Computed values

Y substituting for Ge (Y_Ge) in rutile germanium(IV) oxide (P4_2/mnm, No. 136) (charge 0, spin 1/2, about Cs symmetry, nucleus: Ge with 6 O at 1.88 to 1.91 Å, 4.28 Å from the atom with the most spin, mean of 2 alike) was studied in HSE06, where its e²qQ/h of ⁷³Ge equals 16.3 MHz, its EFG asymmetry parameter η equals 0.50, its N↑ − N↓ in the atom's Voronoi cell equals 0.000 electrons and its atomic d spin population ρ_d (PAW sphere) equals 0.001 electrons.